Calculated properties

[DFT-r2SCAN] MgMnB4 (Pbam, orthorhombic): resistivity times mean free path along worst axis = 153 ×10⁻¹⁶ Ω m²
[DFT-r2SCAN] ZrTa2Si (Cmcm): absorption of a small sphere in water (400 to 700 nm) = 14 μm²/μm³, absorption of a small sphere in water (700 to 1350 nm) = 4.6 μm²/μm³
[DFT-r2SCAN] LaAu2O4 (C2/c): electrons per atom (filled shells, O 2p) = 4.9, band centre from the valence band top (filled shells, O 2p) = -4.06 eV
[r2SCAN+rVV10] C12H20N2O2 (C2/c, monoclinic): electron density of states mass = 8.0 m_e, effective density of conduction states at 300 K = 5.7e+20 per cm³, distance to the next conduction band of its spin = 0.00 eV, distance to the conduction bottom of the other spin = 2.49 eV, hole mass = 33 m_e, hole density of states mass = 13 m_e